Computed values

| Formula | Symmetry | Functional | Modulus of rigidity [GPa] | Young's modulus E [GPa] | Poisson ratio (ν) | D_calc [g/cm^3] | Bulk modulus [GPa] | A^U |
|---|---|---|---|---|---|---|---|---|
| FeCr2Te4 | C2/m, No. 12 | r²SCAN | 28.5 | 71.3 | 0.25 | 6.50 | 46.6 | 0.72 |